First-principles data

Q: What does PBEsol give for the (11-20) surface of LiAgF2 in P63/mmc (5.9 Å film)?
A: The conduction band minimum below the vacuum level is 4.40 eV.

Q: What does PBEsol give for the (0001) surface of ilmenite-type ZnSnO3 in R-3 (9.4 Å film)?
A: The conduction band minimum below the vacuum level is 4.87 eV.